Relaxed structures from a DFT study of Ga on As's site near the interface of pseudomorphic In0.5Ga0.5As on InP(001)

They can include metastable forms and reference structures, such as a clean host or a free molecule. Learned potentials proposed many of the starting structures, and made any amorphous part.

A periodic cell (As111Ga49In144P80, charge +1, net moment 1 μB), relaxed in HSE06:
384
Lattice="11.8138 11.8138 0 -11.8138 11.8138 0 0 0 35.5036" pbc="T T T"
As -1.534 1.564 0.743
As 1.535 4.333 0.743
As -7.44 7.47 0.746
As -1.534 7.468 0.742
As 4.372 7.471 0.745
As -4.37 10.238 0.746
As 1.537 10.239 0.744
As 7.443 10.241 0.745
As -7.442 13.378 0.745
As -1.533 13.375 0.749
As 4.374 13.377 0.744
As -4.371 16.147 0.747
As 1.538 16.147 0.747
As 7.445 16.146 0.743
As -1.534 19.285 0.746
As 1.537 22.054 0.745
In -0.001 5.899 2.174
Ga -2.952 8.848 2.225
Ga 2.953 8.854 2.227
In -5.907 11.806 2.175
In 0.002 11.803 2.179
In 5.908 11.808 2.176
Ga -8.862 14.76 2.225
Ga -2.954 14.759 2.228
Ga 2.957 14.759 2.227
Ga 8.861 14.76 2.226
In -5.908 17.714 2.177
In 0.001 17.714 2.177
In 5.909 17.712 2.175
Ga -2.954 20.668 2.227
Ga 2.954 20.667 2.227
In -0.001 23.621 2.175
As -1.596 4.444 3.67
As 4.307 4.445 3.67
As -4.304 7.346 3.671
As 1.597 7.35 3.669
As -1.593 10.342 3.67
As -7.502 10.352 3.671
As 4.312 10.352 3.67
As 10.218 10.353 3.67
As -10.216 13.258 3.67
As -4.309 13.255 3.671
As 1.602 13.256 3.67
As 7.507 13.258 3.67
As -1.595 16.258 3.67
As 4.316 16.257 3.671
As -4.309 19.165 3.671
As 1.601 19.164 3.671
In -0.001 2.941 5.113
In -5.903 8.848 5.109
In 0.001 8.841 5.12
In 5.907 8.851 5.113
Ga -2.95 11.795 5.149
In -5.911 14.755 5.111
In 0.003 14.755 5.11
In 5.912 14.756 5.117
In 0.001 20.663 5.111
Ga -2.95 5.892 5.16
Ga 2.95 5.896 5.155
Ga -8.86 11.804 5.155
Ga 2.958 11.803 5.158
Ga 8.861 11.803 5.157
Ga -2.954 17.709 5.154
Ga 2.959 17.708 5.154
As -4.314 4.404 6.614
As 1.582 4.409 6.607
As -1.579 7.367 6.617
As 4.319 7.381 6.602
As -10.227 10.315 6.605
As -4.316 10.31 6.603
As 1.587 10.316 6.604
As 7.493 10.317 6.607
As -7.493 13.287 6.609
As -1.579 13.275 6.593
As 4.331 13.285 6.609
As 10.232 13.285 6.608
As -4.324 16.221 6.601
As 1.593 16.22 6.602
As -1.582 19.192 6.603
As 4.332 19.191 6.602
Ga -2.954 14.736 8.05
In -0.001 5.877 8.091
Ga -2.946 8.845 8.074
Ga 2.951 8.846 8.071
In -5.899 11.8 8.061
In 0.004 11.8 8.07
In 5.913 11.799 8.078
Ga 8.865 14.745 8.084
Ga -8.863 14.758 8.073
Ga 2.96 14.753 8.072
In -5.914 17.705 8.062
In 0.005 17.703 8.06
In 5.915 17.707 8.072
Ga -2.955 20.656 8.068
Ga 2.961 20.659 8.063
In 0 23.61 8.069
As 4.311 4.418 9.543
As -4.302 7.363 9.545
As 1.587 7.372 9.544
As -7.484 10.318 9.534
As -1.587 10.326 9.542
As 4.314 10.325 9.542
As 10.222 10.32 9.541
As -10.227 13.273 9.546
As -4.314 13.275 9.536
As 1.6 13.273 9.541
As -1.584 16.201 9.508
As 4.326 16.228 9.543
As -4.322 19.179 9.534
As 1.604 19.177 9.53
As -1.587 4.39 9.576
As 7.507 13.269 9.56
Ga -2.945 5.891 11.023
Ga 2.946 5.895 11.005
In -5.888 8.849 11.003
In 5.896 8.836 11.003
In 0.002 8.852 11.014
Ga -8.836 11.811 10.986
Ga -2.949 11.804 11.004
Ga 2.958 11.8 11.013
Ga 8.852 11.771 11.021
In 0.004 14.747 10.999
In -5.909 14.75 10.999
In 5.912 14.753 11.016
Ga -2.967 17.656 10.951
Ga 2.963 17.706 11.002
In 0 20.644 10.984
In 0.003 2.904 11.053
As -10.197 10.303 12.444
As -1.577 19.1 12.394
As -4.312 4.415 12.49
As 1.577 4.429 12.489
As -1.582 7.369 12.487
As 4.31 7.364 12.481
As -4.315 10.337 12.479
As 1.585 10.338 12.484
As 7.491 10.307 12.493
As -7.491 13.272 12.482
As -1.581 13.272 12.476
As 4.334 13.267 12.487
As -4.328 16.234 12.471
As 1.598 16.228 12.469
As 4.348 19.169 12.47
As 10.214 13.207 12.556
Ga -2.907 20.546 13.845
Ga -8.807 8.866 13.901
Ga -2.948 8.858 13.933
Ga 2.952 8.858 13.934
Ga 2.957 14.75 13.929
Ga -8.843 14.781 13.92
Ga -2.956 14.753 13.915
In -0.02 17.672 13.933
In -5.889 5.896 13.976
In 0 5.907 13.982
In -11.669 11.8 13.978
In -5.892 11.814 13.964
In 0.001 11.807 13.971
In 5.918 11.803 13.985
Ga 8.85 14.759 13.97
In -5.921 17.702 13.954
Ga 9.94 10.426 15.306
As 1.625 19.188 15.338
As -1.598 4.411 15.432
As 4.31 4.408 15.43
As -4.304 7.405 15.423
As 1.596 7.409 15.425
As -7.486 10.314 15.418
As -1.595 10.312 15.422
As 4.308 10.314 15.424
As -4.306 13.313 15.42
As 1.597 13.309 15.42
As -1.599 16.203 15.412
As 4.305 16.223 15.412
As -4.327 19.21 15.395
As -10.188 13.348 15.454
As 7.481 13.328 15.454
Ga -2.973 17.712 16.816
In -0.003 2.98 16.94
Ga -2.953 5.914 16.877
Ga 2.959 5.922 16.869
In -5.893 8.862 16.918
In 0.001 8.863 16.92
In 5.92 8.877 16.911
Ga -8.808 11.844 16.851
Ga -2.95 11.813 16.863
Ga 2.951 11.815 16.869
In -5.89 14.78 16.912
In -0.001 14.757 16.911
In 5.885 14.787 16.939
Ga 2.964 17.707 16.871
Ga 8.876 11.896 16.963
In 0.255 20.533 17.056
As 4.381 7.31 18.346
As -4.361 16.356 18.349
As 1.515 16.351 18.341
As 4.358 19.125 18.344
As -1.585 19.178 18.291
As -4.386 4.544 18.36
As 1.543 4.543 18.36
As -1.535 7.299 18.356
As -4.368 10.434 18.352
As 1.533 10.434 18.352
As -10.264 10.518 18.367
As 7.409 10.474 18.371
As -7.422 13.22 18.36
As -1.537 13.2 18.35
As 4.35 13.214 18.36
As 10.269 13.284 18.42
In 2.957 2.972 19.913
In -8.852 8.877 19.926
In -2.952 8.867 19.915
In 2.955 8.871 19.911
In 8.829 8.92 19.924
In -2.95 14.777 19.903
In 2.936 14.785 19.918
In -0.011 17.763 19.93
In -0.033 0.048 19.995
In -2.977 3.016 19.965
In -5.92 5.928 19.964
In 0.001 5.924 19.966
In 5.906 5.923 19.953
In -5.892 11.826 19.958
In -0.002 11.818 19.958
In 5.874 11.842 19.987
P 1.477 1.521 21.418
P -1.47 4.449 21.438
P -4.444 7.421 21.41
P 1.474 7.419 21.411
P 7.377 7.422 21.402
P -7.377 10.341 21.409
P -1.472 10.325 21.41
P 4.418 10.329 21.423
P 10.335 10.335 21.423
P -4.43 13.328 21.408
P 1.458 13.326 21.408
P 7.361 13.335 21.424
P -7.372 16.238 21.407
P 4.423 16.24 21.408
P -1.477 16.26 21.383
P 1.456 19.244 21.398
In -0.002 2.974 22.916
In -2.962 5.937 22.887
In 2.955 5.92 22.869
In -5.911 8.874 22.908
In 0 8.872 22.907
In 5.902 8.876 22.905
In -8.862 11.832 22.877
In -2.951 11.826 22.868
In 2.938 11.831 22.878
In 8.847 11.839 22.881
In -5.904 14.78 22.904
In -0.007 14.796 22.892
In 5.891 14.789 22.917
In -2.958 17.741 22.866
In 2.942 17.738 22.865
In -0.006 20.692 22.915
P -1.484 13.306 24.348
P -1.484 1.486 24.361
P -4.433 4.455 24.362
P 1.486 4.453 24.361
P -1.483 7.398 24.367
P 4.426 7.388 24.357
P -10.334 10.359 24.359
P -4.428 10.36 24.356
P 1.474 10.357 24.363
P 7.383 10.357 24.36
P -7.386 13.299 24.358
P 4.414 13.298 24.362
P -4.424 16.266 24.353
P 1.473 16.269 24.353
P -1.486 19.204 24.358
P 4.416 19.205 24.353
In -0.004 0.013 25.836
In -2.96 2.968 25.835
In 2.954 2.965 25.835
In -5.916 5.922 25.835
In -0.002 5.92 25.835
In 5.906 5.918 25.832
In -8.864 8.872 25.836
In -2.958 8.878 25.837
In 2.951 8.871 25.832
In 8.855 8.873 25.835
In -5.908 11.826 25.835
In -0.007 11.832 25.831
In 5.899 11.826 25.834
In -2.956 14.78 25.831
In 2.943 14.782 25.834
In -0.006 17.733 25.836
P 1.476 1.486 27.303
P -1.477 4.441 27.303
P 4.433 4.44 27.303
P -4.436 7.396 27.302
P 1.475 7.394 27.303
P 7.381 7.392 27.303
P -7.384 10.347 27.303
P 4.428 10.346 27.303
P 10.336 10.346 27.303
P -1.479 10.354 27.303
P -4.431 13.302 27.302
P 1.47 13.302 27.303
P 7.379 13.3 27.302
P -1.478 16.253 27.304
P 4.425 16.255 27.303
P 1.472 19.207 27.304
In -0.003 2.961 28.776
In -2.958 5.916 28.776
In 2.952 5.915 28.777
In -5.91 8.869 28.779
In -0.003 8.871 28.774
In 5.904 8.868 28.777
In -8.863 11.821 28.778
In -2.957 11.824 28.781
In 2.949 11.822 28.776
In 8.856 11.822 28.777
In -5.908 14.775 28.778
In -0.005 14.776 28.779
In 5.902 14.776 28.775
In -2.956 17.728 28.779
In 2.948 17.729 28.78
In -0.004 20.682 28.779
P -1.483 1.489 30.246
P -4.427 4.429 30.245
P 1.482 4.428 30.246
P -7.391 7.396 30.248
P -1.483 7.398 30.245
P 4.425 7.396 30.248
P -10.333 10.335 30.248
P -4.426 10.336 30.249
P 1.48 10.336 30.247
P 7.388 10.335 30.247
P -7.389 13.303 30.248
P 4.423 13.303 30.247
P -4.425 16.242 30.25
P 1.48 16.242 30.25
P -1.483 19.209 30.249
P -1.483 13.304 30.251
In -0.003 0.003 31.701
In -2.956 2.956 31.736
In 2.952 2.957 31.739
In -5.909 5.91 31.701
In -0.002 5.911 31.699
In 5.905 5.91 31.703
In -8.863 8.864 31.741
In -2.955 8.864 31.738
In 2.951 8.864 31.738
In 8.858 8.863 31.74
In -5.909 11.817 31.704
In -0.002 11.817 31.703
In 5.904 11.817 31.701
In -2.955 14.771 31.743
In 2.951 14.77 31.74
In -0.003 17.724 31.705
P -1.471 4.452 33.191
P 4.436 4.452 33.195
P -4.436 7.363 33.193
P 1.471 7.363 33.193
P -7.378 10.359 33.196
P -1.471 10.359 33.195
P 4.436 10.359 33.194
P 10.343 10.359 33.194
P -10.343 13.269 33.193
P -4.436 13.269 33.197
P 1.471 13.27 33.196
P 7.378 13.27 33.192
P -1.471 16.266 33.199
P 4.436 16.266 33.194
P -4.436 19.176 33.196
P 1.471 19.177 33.196
In -0.002 2.952 34.642
In -5.908 8.858 34.645
In -0.001 8.858 34.644
In 5.905 8.859 34.645
In -5.909 14.766 34.646
In -0.001 14.764 34.648
In 5.906 14.765 34.643
In -0.001 20.673 34.645
In -2.955 5.904 34.688
In 2.952 5.905 34.691
In -8.862 11.812 34.691
In -2.954 11.811 34.694
In 2.953 11.812 34.691
In 8.859 11.812 34.691
In -2.955 17.719 34.694
In 2.953 17.719 34.693

A periodic cell (As111Ga49In144P80), relaxed in HSE06:
384
Lattice="11.8138 11.8138 0 -11.8138 11.8138 0 0 0 35.5036" pbc="T T T"
As -1.533 1.56 0.744
As 1.535 4.329 0.743
As -7.438 7.467 0.748
As -1.534 7.464 0.743
As 4.372 7.466 0.747
As -4.371 10.234 0.746
As 1.537 10.236 0.746
As 7.444 10.238 0.746
As -7.442 13.374 0.746
As 4.375 13.374 0.746
As -4.372 16.144 0.75
As 1.539 16.144 0.749
As 7.445 16.143 0.744
As -1.534 19.282 0.749
As 1.537 22.051 0.747
As -1.533 13.37 0.753
In -0.003 5.892 2.178
Ga -2.955 8.842 2.228
Ga 2.952 8.847 2.231
In -5.909 11.801 2.178
In 0.002 11.797 2.186
In 5.907 11.803 2.181
Ga -8.864 14.754 2.229
Ga -2.955 14.754 2.233
Ga 2.957 14.755 2.232
Ga 8.861 14.754 2.229
In -5.91 17.709 2.183
In 0 17.71 2.182
In 5.91 17.707 2.18
Ga -2.955 20.664 2.232
Ga 2.954 20.663 2.231
In -0.002 23.616 2.179
As -1.595 4.435 3.674
As 4.305 4.437 3.674
As -4.304 7.339 3.677
As 1.595 7.341 3.671
As -7.502 10.346 3.675
As -1.596 10.333 3.673
As 4.311 10.346 3.673
As 10.218 10.346 3.675
As -4.312 13.249 3.674
As -10.217 13.251 3.674
As 1.603 13.252 3.675
As 7.508 13.252 3.674
As -1.597 16.254 3.674
As 4.318 16.25 3.676
As -4.311 19.161 3.675
As 1.601 19.16 3.675
In -0.004 2.93 5.122
In -5.904 8.84 5.117
In -0.007 8.825 5.125
In 5.903 8.844 5.123
In -5.916 14.746 5.119
In 5.914 14.748 5.127
In 0.002 14.751 5.117
In -0.001 20.656 5.121
Ga -2.951 5.88 5.169
Ga 2.945 5.886 5.162
Ga -8.862 11.795 5.164
Ga -2.952 11.788 5.154
Ga 2.957 11.796 5.164
Ga 8.86 11.795 5.165
Ga -2.956 17.704 5.162
Ga 2.959 17.703 5.16
As -4.309 4.391 6.625
As 1.579 4.395 6.615
As -1.574 7.343 6.63
As 4.313 7.371 6.605
As -10.227 10.307 6.613
As -4.312 10.3 6.607
As 1.573 10.31 6.598
As 7.491 10.31 6.614
As -7.497 13.276 6.618
As -1.583 13.273 6.597
As 4.334 13.274 6.617
As 10.232 13.272 6.618
As -4.329 16.215 6.603
As 1.592 16.216 6.607
As -1.585 19.186 6.611
As 4.332 19.182 6.61
In -0.009 5.84 8.117
Ga -2.941 8.831 8.079
Ga 2.93 8.836 8.064
In -5.898 11.789 8.068
In -0.001 11.796 8.075
In 5.916 11.79 8.097
Ga -8.872 14.742 8.091
Ga -2.956 14.738 8.059
Ga 2.961 14.746 8.076
Ga 8.867 14.728 8.104
In -5.92 17.695 8.07
In 0.005 17.7 8.073
In 5.917 17.698 8.08
Ga -2.959 20.649 8.082
Ga 2.961 20.65 8.076
In -0.003 23.595 8.087
As 4.304 4.407 9.549
As -4.287 7.343 9.548
As 1.576 7.357 9.545
As -7.476 10.305 9.539
As -1.589 10.319 9.546
As 4.281 10.32 9.525
As -4.315 13.27 9.539
As 1.589 13.276 9.541
As -1.594 16.209 9.517
As 4.329 16.216 9.545
As -4.334 19.172 9.536
As 1.601 19.174 9.543
As -1.572 4.336 9.616
As 10.219 10.307 9.557
As -10.23 13.253 9.568
As 7.519 13.251 9.583
Ga -2.937 5.862 11.033
Ga 2.925 5.872 11.013
In -5.868 8.839 11.002
In -0.004 8.841 11.019
In 5.848 8.822 10.979
Ga -8.831 11.79 11.004
Ga -2.947 11.804 11.011
Ga 2.944 11.8 11.013
In -5.908 14.745 11.009
In 5.913 14.739 11.026
In 0.002 14.758 11.005
Ga -2.963 17.675 10.975
Ga 2.97 17.698 11.007
In -0.007 20.633 11.014
In -0.018 2.813 11.133
Ga 8.852 11.742 11.065
As -1.614 19.136 12.432
As -4.288 4.376 12.5
As 1.566 4.397 12.501
As 4.283 7.348 12.476
As -1.58 7.353 12.492
As -10.167 10.274 12.454
As -4.309 10.335 12.484
As 1.575 10.334 12.484
As 7.414 10.29 12.452
As -7.485 13.263 12.488
As -1.583 13.28 12.478
As 4.314 13.267 12.487
As -4.335 16.238 12.473
As 1.585 16.245 12.474
As 4.387 19.142 12.459
As 10.25 13.07 12.678
Ga -8.776 8.82 13.894
Ga -2.945 8.849 13.936
Ga 2.941 8.851 13.935
Ga -8.845 14.757 13.937
Ga -2.951 14.773 13.921
Ga 2.947 14.762 13.927
In -0.011 17.723 13.945
Ga -2.994 20.61 13.862
In -5.867 5.867 13.979
In -0.004 5.885 13.991
In 5.867 5.876 13.957
In -5.887 11.809 13.978
In -0.003 11.812 13.973
In 5.901 11.801 13.981
Ga 8.862 14.7 13.989
In -11.603 11.604 14.171
As -1.6 4.387 15.438
As 4.3 4.396 15.435
As -4.299 7.397 15.426
As 1.588 7.399 15.427
As -7.485 10.315 15.422
As -1.596 10.312 15.423
As 4.29 10.313 15.423
Ga 9.885 10.328 15.393
As -4.296 13.323 15.419
As 1.587 13.319 15.419
As -1.601 16.239 15.408
As 4.291 16.235 15.412
As -4.373 19.203 15.379
As 1.644 19.211 15.357
As -10.163 13.333 15.48
As 7.433 13.338 15.465
In 0.211 20.902 16.72
Ga -2.943 17.794 16.812
In -0.011 2.947 16.947
Ga -2.953 5.899 16.878
Ga 2.949 5.909 16.874
In -5.889 8.865 16.913
In -0.003 8.859 16.92
In 5.902 8.872 16.911
Ga -2.945 11.822 16.865
Ga 2.94 11.821 16.867
Ga -8.768 11.867 16.9
Ga 8.803 11.86 16.925
In -5.853 14.816 16.914
In -0.007 14.785 16.9
In 5.858 14.801 16.937
Ga 2.959 17.736 16.86
As -1.499 19.333 18.148
As 4.365 7.305 18.349
As -1.533 13.218 18.346
As -4.325 16.404 18.339
As 1.513 16.377 18.329
As 4.372 19.126 18.345
As -4.387 4.535 18.362
As 1.533 4.527 18.36
As -1.536 7.292 18.357
As -4.36 10.436 18.351
As 1.525 10.436 18.352
As -10.208 10.519 18.382
As 7.362 10.478 18.387
As 4.329 13.226 18.364
As 10.241 13.241 18.392
As -7.369 13.255 18.374
In -0.022 17.862 19.84
In -2.967 2.993 19.944
In 2.969 2.975 19.914
In 5.916 5.934 19.946
In -8.834 8.888 19.916
In -2.948 8.868 19.912
In 2.946 8.871 19.91
In 8.855 8.919 19.862
In -2.937 14.81 19.896
In 2.919 14.807 19.909
In -0.012 0.045 19.959
In -5.912 5.93 19.96
In 0.001 5.915 19.965
In -5.868 11.836 19.968
In -0.005 11.83 19.952
In 5.847 11.847 19.992
P -1.452 16.32 21.338
P 1.48 1.524 21.41
P -1.474 4.439 21.432
P -4.439 7.424 21.412
P 1.468 7.417 21.412
P 7.395 7.443 21.377
P -7.358 10.348 21.412
P -1.47 10.331 21.408
P 4.399 10.332 21.431
P 10.338 10.343 21.397
P -4.407 13.349 21.407
P 1.452 13.339 21.406
P 7.355 13.336 21.419
P -7.362 16.249 21.406
P 4.421 16.247 21.404
P 1.462 19.261 21.383
In -2.949 17.757 22.842
In 2.938 17.751 22.848
In 0.004 2.974 22.906
In -2.959 5.933 22.879
In 2.96 5.925 22.864
In -5.901 8.884 22.908
In -0.002 8.875 22.903
In 5.913 8.883 22.886
In -8.854 11.837 22.865
In -2.941 11.839 22.865
In 2.926 11.841 22.877
In 8.852 11.837 22.858
In -5.896 14.79 22.898
In -0.012 14.834 22.862
In 5.89 14.793 22.907
In -0.005 20.707 22.892
P -7.396 7.398 24.346
P 4.434 7.397 24.348
P -1.473 13.331 24.335
P -4.412 16.281 24.343
P 1.475 16.281 24.346
P -1.481 19.216 24.347
P -1.483 1.486 24.352
P -4.434 4.457 24.36
P 1.489 4.456 24.357
P -1.483 7.398 24.364
P -10.33 10.366 24.351
P -4.416 10.369 24.356
P 1.469 10.362 24.364
P 7.387 10.363 24.352
P -7.379 13.306 24.353
P 4.412 13.304 24.359
In -0.002 0.017 25.826
In -2.958 2.968 25.825
In 2.958 2.969 25.828
In -5.917 5.927 25.827
In 0.001 5.922 25.829
In 5.912 5.925 25.822
In -8.863 8.879 25.825
In -2.953 8.882 25.833
In 2.955 8.877 25.822
In 8.859 8.878 25.824
In -5.904 11.833 25.829
In -0.008 11.847 25.821
In 5.901 11.83 25.824
In -2.952 14.791 25.821
In 2.942 14.791 25.824
In -0.005 17.744 25.825
P 1.478 1.49 27.298
P -1.476 4.442 27.298
P 4.439 4.446 27.297
P -4.435 7.399 27.298
P 1.479 7.398 27.298
P 7.385 7.398 27.299
P -7.381 10.352 27.298
P -1.475 10.362 27.299
P 4.431 10.35 27.299
P 10.339 10.35 27.299
P -4.426 13.31 27.297
P 1.472 13.309 27.301
P 7.38 13.302 27.298
P -1.474 16.262 27.3
P 4.425 16.26 27.299
P 1.475 19.213 27.3
In -0.001 2.963 28.77
In -2.957 5.918 28.769
In 2.955 5.918 28.771
In -5.91 8.872 28.773
In 0 8.876 28.767
In 5.906 8.871 28.771
In -8.861 11.824 28.773
In -2.956 11.829 28.776
In 2.95 11.826 28.77
In 8.857 11.824 28.771
In -5.905 14.78 28.773
In -0.004 14.781 28.775
In 5.902 14.778 28.769
In -2.955 17.733 28.775
In 2.948 17.733 28.775
In -0.003 20.685 28.773
P -1.481 1.49 30.243
P -4.426 4.43 30.242
P 1.484 4.43 30.243
P -7.389 7.399 30.246
P -1.481 7.4 30.239
P 4.427 7.398 30.246
P -10.331 10.337 30.245
P -4.425 10.339 30.246
P 1.483 10.339 30.245
P 7.389 10.336 30.246
P -7.386 13.305 30.245
P -1.481 13.307 30.249
P 4.424 13.305 30.245
P -4.422 16.245 30.248
P 1.481 16.245 30.249
P -1.481 19.212 30.248
In -0.002 0.003 31.699
In -2.956 2.956 31.733
In 2.953 2.957 31.735
In -5.909 5.91 31.698
In -0.001 5.912 31.695
In 5.906 5.911 31.701
In -8.863 8.864 31.738
In -2.954 8.864 31.735
In 2.952 8.864 31.736
In 8.858 8.864 31.738
In -5.908 11.818 31.702
In -0.001 11.818 31.701
In 5.904 11.817 31.699
In -2.955 14.772 31.742
In 2.951 14.771 31.738
In -0.002 17.724 31.705
P -1.47 4.451 33.188
P 4.437 4.451 33.194
P -4.435 7.362 33.191
P 1.471 7.362 33.191
P -7.377 10.358 33.194
P -1.47 10.358 33.194
P 4.437 10.358 33.194
P 10.344 10.358 33.194
P -10.342 13.269 33.191
P -4.435 13.269 33.197
P 1.471 13.269 33.196
P 7.379 13.269 33.192
P -1.47 16.265 33.2
P 4.437 16.265 33.194
P -4.435 19.176 33.196
P 1.472 19.176 33.196
In -0.003 2.95 34.642
In -5.908 8.855 34.644
In -0.001 8.856 34.645
In 5.905 8.857 34.647
In -5.909 14.764 34.648
In 5.906 14.763 34.645
In -0.002 20.671 34.647
In -2.955 5.901 34.688
In 2.951 5.903 34.691
In -8.863 11.81 34.692
In -2.954 11.809 34.695
In 2.952 11.81 34.693
In 8.858 11.81 34.691
In -0.001 14.762 34.652
In -2.956 17.717 34.697
In 2.953 17.717 34.694
